* gaseous ZnEt(nPr), name: ethyl(propyl)zinc: binary-encounter-Bethe (BEB) theory on Hartree-Fock orbitals with an ωB97M-V threshold (remark: not checked against measurements) maximum total electron-impact ionization cross section 16.8 Å², electron energy at the ionization cross section maximum 76 eV
* baddeleyite-type hafnium oxide, Vac_{Hf}, net spin moment: 1 μB for charge -1, 0 μB for charge -2, metastable defect configuration for charge -1: HISS (remark: one charge is never the lowest (negative U); the host also self-traps holes; such values missed their lab check) E_em^vert (h⁺ capture, initial q = -2) 0.93 eV, vertical hole photoionization energy of the defect in charge state -1 4.33 eV
* the gas-phase dissociative ionization e⁻ + Ru(CO)4(PF3) → Ru(CO)4 + PF3⁺ + 2 e⁻: r²SCAN-D4//ωB97X-D3(BJ) (remark: not checked against measurements) thermochemical threshold E_th(0 K) 12.53 eV
* amorphous-phase In2O3, 108 O atoms, pristine, quenched model 4: LAK on r²SCAN geometries (remark: such values missed their lab check; a learned potential made the glass) mean absolute ¹⁷O quadrupolar coupling constant C_Q over all sites 2.73 MHz, mean oxygen-17 quadrupolar coupling magnitude C_Q for the 32 atoms with 3 metal nearest neighbours 4.14 MHz, mean oxygen-17 quadrupolar coupling magnitude C_Q for the 75 atoms with 4 metal nearest neighbours 2.14 MHz
* gaseous S(OH)2, name: dihydroxosulfur: ωB97X-D3(BJ) stockholder (Hirshfeld) charge on S 0.11 e, Hirshfeld charge per hydroxo ligand -0.05 e
* the aqueous half-reaction [MnF2(H2O)4]⁺ + e⁻ ⇌ [MnF2(H2O)4]: ωB97M-V/SMD//B3LYP-D4 with no outer waters and a literature proton hydration energy (remark: this method missed its lab check; the method's mean absolute error on like measurements is 0.49 V) standard-state reduction potential referenced to SHE 0.87 V
* bare NiSi(010), in the setting Pnma, whose b is the shortest axis, Si atom (bonded to H and 3 Cl, and to Si of the surface) of intact adsorbed SiHCl3, coverage 0.89 per nm²: r²SCAN ΔSCF on r²SCAN+rVV10 geometries (remark: not checked against measurements; the thin slab distorts; the surface is metastable, as it has a lower form; at best metastable, as a reacted form is lower) Si 2p3/2 XPS chemical shift with respect to Si bound to H and 3 Cl in gas-phase SiHCl3, aligned to the vacuum level by adding the adsorbate-free surface's work function -3.54 eV, initial-state part of the Si 2p3/2 shift (relative to Si bonded to H and 3 Cl in gaseous SiHCl3, after adding the adsorbate-free surface's work function) -0.20 eV, final-state (screening) part of the Si 2p3/2 shift (relative to Si bonded to H and 3 Cl in gaseous SiHCl3, after adding the adsorbate-free surface's work function) -3.34 eV
* Σ59 (553)[1-10] symmetric tilt grain boundary in diamond-cubic Ge: r²SCAN (remark: not checked against measurements; may depend on the cell's size) work of decohesion to relaxed, pristine free surfaces 2.13 J/m²
* the reaction AlHCl2* → AlCl2* + H* on Ru(0001): rev-vdW-DF2 (remark: this method missed its lab check) activation energy (E_a) relative to the adsorbed reactant state 0.07 eV, energy of the activated complex relative to the reactant in the gas phase -2.86 eV
* C segregant at the Σ3 (111)[1-10] STGB in bcc Nb, 0.76 nm² per solute atom: PBEsol (remark: only its sign in r2SCAN was checked against measurements; a lower structure of the clean boundary exists) effect of solute on work of separation, per solute atom, Rice-Wang (positive = cohesion-enhancing, negative = embrittling), ground-state solute site on either fracture surface 0.60 eV
* gas-phase reaction SiMe3(NC4H8) + NH3 → SiMe2(NH2)(NC4H8) + CH4, NC4H8: pyrrolidino: transition-state theory on r²SCAN-D4//PBE0-D3(BJ) (remark: not checked against measurements; the barrier from the reactants' complex may be much higher) log10 of the effective first-order rate constant in s⁻¹ for 100 Pa of coreactant at 200 °C -19.9, log10 of the effective first-order rate constant in s⁻¹ for 100 Pa of coreactant at 300 °C -16.0, log10 of the effective first-order rate constant in s⁻¹ for 100 Pa of coreactant at 400 °C -13.3
* beta-silicon nitride, B_{Si}-Si_{N} pair, +2 charge state, on the 3-fold coordinated N site (N–Si = 1.73 Å): r²SCAN (remark: such values missed their lab check) initial-state shift in N 1s core-electron binding energy (ΔCEBE) from its perfect-crystal value, for a single atom 1.4 Å from the defect center 2.93 eV, initial-state shift in N 1s core-electron binding energy (ΔCEBE) from its perfect-crystal value, for a single atom 1.9 Å from the defect center 1.63 eV, initial-state shift in N 1s core-electron binding energy (ΔCEBE) from its perfect-crystal value, for a single atom 2.0 Å from the defect center 1.44 eV, initial-state shift in N 1s core-electron binding energy (ΔCEBE) from its perfect-crystal value, for a single atom 2.7 Å from the defect center 3.11 eV, initial-state shift in N 1s core-electron binding energy (ΔCEBE) from its perfect-crystal value, for a single atom 3.6 Å from the defect center 0.95 eV, initial-state shift in N 1s core-electron binding energy (ΔCEBE) from its perfect-crystal value, for a single atom 3.9 Å from the defect center 0.94 eV
* diamond cubic Si [Fd-3m], Ge on Si's site next to interstitial H, charge -1, C3v symmetry: HSE06 at r²SCAN's lattice bond length r(H–Si) at the defect centre (64-site cell, one-point Brillouin-zone sampling) 1.638 Å
* a-In–Ga–Zn–O with cation ratio In:Ga:Zn = 1:1:2, Zn atom (bonded to 4 O at 1.94 to 2.05 Å), pristine, quenched model 4: LAK on r²SCAN geometries (remark: such values missed their lab check; a learned potential made the glass) ⁶⁷Zn quadrupolar coupling constant C_Q 18.8 MHz
* methyl-functionalized amorphous SiO2 representing SiOCH (Si-CH3 density 2.8 nm⁻², OH density 1.4 nm⁻²) after the surface reaction O-H* + WF6 → O-WF5* + HF, reaction WF5* + H2 → WHF4* + HF, 1.45 nm² of surface per supercell: r²SCAN+rVV10 (remark: not checked against measurements; one patch of a glass that a learned potential made; the slab may have a lower form) E_TS − E_IS, with the adsorbed state as initial state (IS) 1.73 eV, transition-state level, with the zero of energy at the separated reactants 1.65 eV, ΔE, separated reactants → adsorbed products 1.26 eV, overall energy change of reaction from isolated reactants to isolated products 1.68 eV, desorption energy of the gaseous by-product 0.42 eV
* Co(CO)3(NO)/a-Al2O3 with 7.2 surface OH groups per nm², associative (non-dissociative) adsorption at 0.90 nm⁻²: r²SCAN+rVV10 (remark: not checked against measurements; one small patch, and a learned potential made the glass; the surface is metastable, as it has a lower form) adsorption energy (negative if bound) -0.68 eV